interstitial B at the Σ9 (221)[1-10] symmetric tilt grain boundary in fluorite CoSi2, one solute atom per 1.27 nm²; PBEsol (remark: not checked against measurements); E_seg at the most stable site, relative to a bulk CoSi2 interstitial site (negative = bound): -1.31 eV
interstitial F atom at the commensurate interface between the Si-terminated (111) surfaces of CoSi2 and 3C-SiC, one impurity atom per 1.10 nm², near-coincidence match of 9:13 surface cells, in-plane rotation 13.9°, misfit accommodated by straining SiC 1.5% and 1.5%; PBEsol (remark: not checked against measurements; an idealized interface, with no sites tried inside the SiC); E_seg at the most stable site, relative to a bulk CoSi2 interstitial site (negative = bound): -2.76 eV
interstitial hydrogen at the commensurate interface between Ru(0001) and silicon-terminated CoSi2(111), one solute per 0.86 nm² of interface, lattice-matched at 7:13 surface cells with a 5.2° twist, mismatch strain of 2% and 2% taken up by Ru; r2SCAN (remark: not checked against measurements; an idealized interface, with no sites tried inside the Ru); E_seg at the most stable site, relative to a bulk CoSi2 interstitial site (negative = bound): -0.90 eV
interstitial oxygen at the commensurate interface between Ti(0001) and silicon-terminated CoSi2(111), one solute per 0.86 nm² of interface, lattice-matched at 7:12 surface cells with a 10.9° twist, mismatch strain of -2.2% and -2.2% taken up by Ti; PBEsol (remark: not checked against measurements; an idealized interface, with no sites tried inside the Ti; the partner has distorted; the interface was relaxed in a higher electronic state); E_seg at the most stable site, relative to a bulk CoSi2 interstitial site (negative = bound): -4.87 eV
H interstitial at the coincidence-site interface between Si-terminated CoSi2(111) and N-terminated WC-type TaN(0001), one impurity atom per 0.86 nm², near-coincidence match of 7:12 surface cells, in-plane rotation 10.9°, misfit accommodated by straining TaN -2.2% and -2.2%; RPBE (remark: not checked against measurements; an idealized interface, with no sites tried inside the TaN; a lower structure may exist; the clean interface may be only metastable); E_seg at the most stable site, relative to a bulk CoSi2 interstitial site (negative = bound): -0.98 eV
interstitial H at the coincidence interface of Si-terminated CoSi2(111) with two sheets of graphene, one solute atom per 1.10 nm², matched at 3:7 surface cells, rotated by 10.9°, graphene strained by 0.1% and 0.1%; RPBE+D4 (remark: not checked against measurements; an idealized interface, with no sites tried inside the graphene); E_seg at the most stable site, relative to a bulk CoSi2 interstitial site (negative = bound): -1.28 eV
interstitial F at the coincidence interface of Si-terminated CoSi2(111) with β-Si3N4(0001), one impurity atom per 0.49 nm², near-coincidence match of 4:1 surface cells, in-plane rotation 0°, misfit accommodated by straining Si3N4 -1.2% and -1.2%; RPBE (remark: not checked against measurements; an idealized interface, with no sites tried inside the Si3N4); E_seg at the most stable site, relative to a bulk CoSi2 interstitial site (negative = bound): -2.58 eV